Simulation summary

Task: estimate the optB88-vdW//r2SCAN+rVV10 result for tetrakis(dimethylamido)hafnium adsorbed on a full inhibitor layer of phenylphosphonic acid (bound by PhPO3H2 → PC6H6O3* + ½ H2; 2.0 per nm²) on clean W(110) (simulation cell cross-section 1.48 nm²) (remark: not checked against measurements).
Answer: ΔE_ads for the molecularly adsorbed state (negative = stable) -1.12 eV

Task: estimate the r2SCAN+rVV10 result for the reaction HfCl4 → HfCl3* + Cl* at a full inhibitor layer of (dimethylamino)trimethylsilane (bound by SiMe3(NMe2) → SiC3H9* + C2H6N*; 0.7 per nm²) on SiO2 (amorphous, dried, strained exposed Si, 1.4 free OH/nm²) (simulation cell cross-section 1.45 nm²) (remark: not checked against measurements; one patch of a glass that a learned potential made; the slab has a lower form).
Answer: transition-state level, with the zero of energy at the separated reactants -0.17 eV, E_TS − E_IS, with the adsorbed state as initial state (IS) 0.80 eV, ΔE_TS, inhibited minus uninhibited surface, each at its best site 0.81 eV and reaction energy before product desorption, relative to the separated reactants -1.41 eV

Q: What does optB88-vdW//r2SCAN+rVV10 give for the reaction C5H13O2Si* + H* → C3H8 + C2H6O2Si* at a full inhibitor layer of trimethoxy(propyl)silane (bound by Si(nPr)(OMe)3 + H* → SiC5H13O2* + CH4O; 2.0 per nm²) on amorphous WO3 surface bearing 4.1 OH groups per square nanometer, a model of the native oxide on W metal (simulation cell cross-section 1.46 nm²) (remark: r2SCAN+rVV10 missed its lab check on layers' densities and losses; one patch of a glass that a learned potential made)?
A: The energy of reaction to the adsorbed products is 1.56 eV.

Q: What does rev-vdW-DF2//r2SCAN+rVV10 give for the reaction MoCl5 → MoCl4* + Cl* on amine-functionalized monoclinic HfO2(001) bearing 3.8 bridging NH2 and 3.8 bridging OH groups per square nanometer (simulation cell cross-section 1.06 nm²) (remark: r2SCAN+rVV10 missed its lab check on barriers; a higher saddle may lie on the way; an unconfirmed saddle; the saddle may be that of another motion; the slab has a lower form)?
A: The transition-state level, with the zero of energy at the separated reactants is -1.44 eV.

Task: estimate the transition-state theory on r2SCAN+rVV10 result for the reaction Ru(acac)3 → Ru(acac)2* + acac* (Ru(acac)3 = tris(acetylacetonato)ruthenium) at a full inhibitor layer of butanethiol (bound by BuSH → C4H9S* + ½ H2; 5.7 per nm²), less one molecule per cell, on clean Ru(0001) (1.57 nm² surface unit cell, gas-phase pressure of 10 Pa) (remark: not checked against measurements; a structure isn't fully relaxed; a surface atom is drawn up, over an unknown barrier; from a constrained structure, not a true saddle; with estimated vibrations).
Answer: log10 of the frequency factor for reaction of the adsorbed molecule in s⁻¹ at 250 °C 8.6 and log10(k/s⁻¹) from the adsorbed state at 250 °C -51.2

Task: estimate the transition-state theory on optB88-vdW//r2SCAN+rVV10 result for H2 adsorbed on β-Si3N4(0001) with 6.0 OH and 6.0 NH per nm², carrying the product of O-H* + Ru(acac)2(CO)2 → O-Ru(acac)(CO)2* + Hacac (1.50 nm² surface unit cell, gas-phase pressure of 10 Pa) (remark: not checked against measurements; the precursor's own reaction is doubtful; the slab has a lower form).
Answer: log10 of the fractional coverage of physisorbed or chemisorbed intact molecules in equilibrium with the gas at 250 °C, not counting reactions -8.2

Q: What does optB88-vdW//r2SCAN+rVV10 give for the reaction Hf(NMe2)4 → Hf(NMe2)3* + NMe2* (with further changes of bonds; Hf(NMe2)4 = tetrakis(dimethylamido)hafnium) on bare NiSi(010), in the setting Pnma, whose b is the shortest axis (1.13 nm² cell) (remark: not checked against measurements; other bonds change too; the slab has a lower form)?
A: The reaction energy before product desorption, relative to the separated reactants is -3.36 eV.

Q: What does transition-state theory on rev-vdW-DF2//r2SCAN+rVV10 give for the reaction ZnEt2 → ZnEt* + Et* (ZnEt2 = diethylzinc) at a full inhibitor layer of butanethiol (bound by BuSH → C4H9S* + ½ H2; 5.9 per nm²) on bare Mo(110) (1.54 nm² cell, gas at 10 Pa) (remark: not checked against measurements; from a constrained structure, not a true saddle; the inhibitors move aside, over an unknown barrier; the product can fall back, so it assumes a further step that takes 1 s; the top may be a constrained point on the way into the layer; with estimated vibrations)?
A: The lg(r_net / s⁻¹) per site, competing pathways excluded, T = 150 °C is -21.2, the lg(r_net / s⁻¹) per site, competing pathways excluded, T = 250 °C is -19.7 and the lg(r_net / s⁻¹) per site, competing pathways excluded, T = 350 °C is -18.7.

Task: estimate the optB88-vdW//r2SCAN+rVV10 result for the reaction N-H* + Hf(MeCp)2Me(OMe) → N-Hf(MeCp)2Me* + MeOH (Hf(MeCp)2Me(OMe) = methoxo(methyl)bis(methylcyclopentadienyl)hafnium) on amorphous Si2N2O surface model with NH2, OH and NH groups at respective areal densities of 1.7, 3.4 and 3.4 nm⁻² (simulation cell cross-section 1.18 nm²) (remark: r2SCAN+rVV10 missed its lab check on barriers; its edge-sharing tetrahedra may be unusually reactive; one patch of a glass that a learned potential made; the slab has a lower form).
Answer: E_TS − E_IS, with the adsorbed state as initial state (IS) 1.38 eV and transition-state level, with the zero of energy at the separated reactants -0.01 eV

Task: estimate the transition-state theory on optB88-vdW//r2SCAN+rVV10 result for the reaction [C3H7Cl2Si]* + MoCl5 → Cl* + [C3H7Cl2Si]MoCl4* at a full inhibitor layer of trichloro(propyl)silane (bound by Si(nPr)Cl3 → SiC3H7Cl2* + Cl*; 1.7 per nm²) on bare TiN(100) slab (1.78 nm² surface unit cell, gas-phase pressure of 10 Pa) (remark: not checked against measurements; from a constrained structure, not a true saddle; in the adsorbed product the ligand only bridges to the surface; no saddle was found; the product can fall back, so it assumes a further step that takes 1 s; with estimated vibrations).
Answer: lg(r_net / s⁻¹) per site, competing pathways excluded, T = 250 °C -3.3, lg(r_net / s⁻¹) per site, competing pathways excluded, T = 400 °C -2.5 and lg(r_net / s⁻¹) per site, competing pathways excluded, T = 550 °C -2.1

Task: estimate the transition-state theory on HSE06-D3(BJ)//r2SCAN+rVV10 result for MoCl5 adsorbed on (0001)-oriented hexagonal La2O3 with a hydroxyl-terminated surface carrying 10.0 OH sites per nm² (1.20 nm² surface unit cell, gas-phase pressure of 10 Pa) (remark: not checked against measurements; includes a rearrangement of the surface; the slab has a lower form; the surface has many forms, and lower ones may exist).
Answer: log10 of the fractional coverage of physisorbed or chemisorbed intact molecules in equilibrium with the gas at 250 °C, not counting reactions 0.0

Task: estimate the r2SCAN+rVV10 result for the reaction [C3H9O3Si]* + MoCl5 → Cl* + [C3H9O3Si]MoCl4* at a full inhibitor layer of trimethoxy(propyl)silane (bound by Si(nPr)(OMe)3 → SiC6H15O3* + ½ H2; 1.4 per nm²), less one molecule per cell, on clean Co(0001) (simulation cell cross-section 1.47 nm²) (remark: not checked against measurements; its electronic state is in doubt; other bonds change too).
Answer: reaction energy before product desorption, relative to the separated reactants -5.75 eV

Q: What does transition-state theory on optB88-vdW//r2SCAN+rVV10 give for the reaction Hf(NMe2)4 → Hf(NMe2)3* + NMe2* (Hf(NMe2)4 = tetrakis(dimethylamido)hafnium) at a full inhibitor layer of 3-hexyne (bound by hexyne + H* → C6H11*; 2.7 per nm²), less one molecule per cell, on amorphous MoO3 with 4.1 OH per nm² (a model of molybdenum's native oxide) (1.46 nm² cell, gas at 10 Pa) (remark: not checked against measurements; a surface atom is drawn up, over an unknown barrier; from a constrained structure, not a true saddle; one patch of a glass that a learned potential made; the product can fall back, so it assumes a further step that takes 1 s; with estimated vibrations)?
A: The lg(r_net / s⁻¹) per site, competing pathways excluded, T = 150 °C is 4.1, the lg(r_net / s⁻¹) per site, competing pathways excluded, T = 250 °C is 1.4 and the lg(r_net / s⁻¹) per site, competing pathways excluded, T = 350 °C is -1.4.

Task: estimate the transition-state theory on HSE06-D3(BJ)//r2SCAN+rVV10 result for tetrakis(tert-butoxo)hafnium adsorbed on 4H-SiC(0001) with each outermost Si atom capped by a single OH (1.80 nm² surface unit cell, gas-phase pressure of 10 Pa) (remark: not checked against measurements; on the hexagonally stacked one of this polytype's two terraces).
Answer: log10 of the fractional coverage of physisorbed or chemisorbed intact molecules in equilibrium with the gas at 250 °C, not counting reactions -7.8

Q: What does transition-state theory on rev-vdW-DF2//r2SCAN+rVV10 give for the reaction RuCp2 → C10H9Ru* + H* (by C-H scission; RuCp2 = bis(cyclopentadienyl)ruthenium) on bare TiC(100) slab (1.21 nm² surface unit cell, gas-phase pressure of 10 Pa) (remark: this method missed its lab check on sticking probabilities; the product can fall back, so it assumes a further step that takes 1 s)?
A: The lg(r_net / s⁻¹) per site, competing pathways excluded, T = 150 °C is -3.6, the lg(r_net / s⁻¹) per site, competing pathways excluded, T = 250 °C is -2.9, the lg(r_net / s⁻¹) per site, competing pathways excluded, T = 350 °C is -3.1 and the lg(r_net / s⁻¹) per site, competing pathways excluded, T = 450 °C is -4.4.

Task: estimate the rev-vdW-DF2//r2SCAN+rVV10 result for the reaction Ge-H* + MoO2Cl2 → Ge-(MoO2Cl2·H)* on Si0.5Ge0.5(100)-(2×1), with one H on each dimer atom (1.22 nm² cell) (remark: not checked against measurements; one random arrangement of the alloy).
Answer: reaction energy before product desorption, relative to the separated reactants -0.11 eV